Simulation summary

At the r²SCAN level, Ti3Pd4In2 (0001) [P-3m1] (8.5 Å thin film) shows a DOS near E_F (about ±0.2 eV) of 0.768 states/eV per atom and a spin polarization near the Fermi level of -0.91 %.
At the r²SCAN level, Hf2NbC3 [I4/mmm] shows a DOS near E_F (about ±0.2 eV) of 0.217 states/eV per atom.
According to WC, LaYPt2 [Amm2] has a DOS near E_F (about ±0.2 eV) of 0.675 states/eV per atom and an average band velocity magnitude at E_F of 4.787 10⁵ m/s.
At the rMS-RPBEl level, a thin (001)-oriented layer of YScSb2 (t_film ≈ 8 Å, surface ∥ parent {110}_cubic) shows a DOS near E_F (about ±0.2 eV) of 0.244 states/eV per atom.
At the r²SCAN level, PdZn5 (010) [Amm2] (8.4 Å thin film) shows a DOS near E_F (about ±0.2 eV) of 0.298 states/eV per atom.
According to OFR2, MoNiB2 [P21/m] has a DOS near E_F (about ±0.2 eV) of 0.260 states/eV per atom.
At the PBEsol level, GdZnSn2 [P4/nmm] shows a DOS near E_F (about ±0.2 eV) of 0.478 states/eV per atom, a spin polarization near the Fermi level of -16.76 %, a Hill shear modulus of 39.38 GPa, a modulus of elasticity (Hill average) of 98.89 GPa, a single-crystal elastic constant C11 of 117.3 GPa and a single-crystal elastic constant C12 of 49.86 GPa.
According to r2SCAN+SOC, the (010) surface of Hf3Mo2Pd [Cmmm] (20.6 Å film) has a DOS near E_F (about ±0.2 eV) of 0.965 states/eV per atom.
At the PBEsol level, BaSr2Ca3 [P4/mmm] shows a DOS near E_F (about ±0.2 eV) of 1.451 states/eV per atom, a Hill shear modulus of 5.48 GPa, a modulus of elasticity (Hill average) of 14.50 GPa, a single-crystal elastic constant C11 of 14.54 GPa, a single-crystal elastic constant C12 of 13.32 GPa and a single-crystal elastic constant C13 of 12.49 GPa.
According to r²SCAN, SrCa2Au3 (110) [P4/mmm] (7.7 Å thin film) (remark: doubtful) has a DOS near E_F (about ±0.2 eV) of 0.728 states/eV per atom.
At the PBEsol level, the (101) surface of PdAg4Zn5 [P4/mmm] (9.1 Å film) shows a DOS near E_F (about ±0.2 eV) of 0.337 states/eV per atom.
According to r2SCAN+SOC, the (101) surface of SrScAs [P4/nmm] (11.6 Å film) has a DOS near E_F (about ±0.2 eV) of 0.789 states/eV per atom.
At the v2-sregTM level, Ru2PtGa3 (101) [P4/mmm] (8.6 Å thin film) shows a DOS near E_F (about ±0.2 eV) of 0.553 states/eV per atom.
At the r²SCAN level, Sc4RuCo (100) [I422] (9.4 Å thin film) shows a DOS near E_F (about ±0.2 eV) of 0.810 states/eV per atom.
According to HSE06, Ir2Ni (001) [Pnma] (7.9 Å thin film) has a DOS near E_F (about ±0.2 eV) of 1.070 states/eV per atom.
At the PBEsol level, ZrAuIn (11-20) [P63/mmc] (9.6 Å thin film) shows a DOS near E_F (about ±0.2 eV) of 0.594 states/eV per atom.
According to r²SCAN, RhPt2Al3 (110) [P4/mmm] (6.2 Å thin film) has a DOS near E_F (about ±0.2 eV) of 0.443 states/eV per atom.
At the PBEsol level, a thin (111)-oriented layer of Rh3Ga (approximately 13 Å thick) shows a DOS near E_F (about ±0.2 eV) of 1.297 states/eV per atom.
At the PBEsol level, NiAgCu3 (11-20) [R3m] (6.5 Å thin film) shows a DOS near E_F (about ±0.2 eV) of 0.571 states/eV per atom, a spin polarization near the Fermi level of -21.17 % and a largest local magnetic moment (spin contribution) of 0.412 μ_B.
At the SOGGA level, AuBi2Te [R-3m] (remark: doubtful: it relaxed to a cell whose proportions differ from the given one's by over 8%) shows a DOS near E_F (about ±0.2 eV) of 0.496 states/eV per atom and an average band velocity magnitude at E_F of 11.30 10⁵ m/s.
According to PBEsol, the (100) surface of Mg2Zn2Al [P4/mbm] (13.2 Å film) has a DOS near E_F (about ±0.2 eV) of 0.437 states/eV per atom.
At the r2SCAN+rVV10 level, Ni3AuSn6 [R-3m] shows a DOS near E_F (about ±0.2 eV) of 0.340 states/eV per atom.
According to r²SCAN, a thin (010)-oriented layer of MgSc3Zn (film thickness ca. 10 Å, Miller indices {001} in the underlying tetragonal lattice, Lu substitution at the outermost Sc positions) has a DOS near E_F (about ±0.2 eV) of 0.796 states/eV per atom.
According to PBEsol, HfZrTi2N4 (110) [P4mm] (6.6 Å thin film) has a DOS near E_F (about ±0.2 eV) of 0.366 states/eV per atom.
At the PBEsol level, the (101) surface of Hf4AlP [P4/mcc] (4.1 Å film) shows a DOS near E_F (about ±0.2 eV) of 1.030 states/eV per atom.
At the r2SCAN+SOC level, NbMo2 (001) [I4/mmm] (14.3 Å thin film) shows a DOS near E_F (about ±0.2 eV) of 1.095 states/eV per atom.
According to PBEsol, W2IrPt (110) [P4/mmm] (9.6 Å thin film) (remark: doubtful) has a DOS near E_F (about ±0.2 eV) of 0.842 states/eV per atom.
According to optB88-vdW, a freestanding sheet of HfZrTa2Se8 [C2/m] (N = 2 layers) has a DOS near E_F (about ±0.2 eV) of 0.383 states/eV per atom.
According to PBEsol, TiCo (010) [Pnma] (6.1 Å thin film) has a DOS near E_F (about ±0.2 eV) of 1.217 states/eV per atom.
At the r2SCAN+SOC level, WPd2 (100) [Immm] (6.9 Å thin film) shows a DOS near E_F (about ±0.2 eV) of 0.792 states/eV per atom.
At the PBEsol level, HfMoGe (001) [Pnma] (8.3 Å thin film) shows a DOS near E_F (about ±0.2 eV) of 0.589 states/eV per atom.
According to HSE06, a thin (100)-oriented layer of La2Pd2Ge (approximately 11 Å thick, indexed in the ordered unit cell, with Y on the outermost La sites) has a DOS near E_F (about ±0.2 eV) of 0.434 states/eV per atom.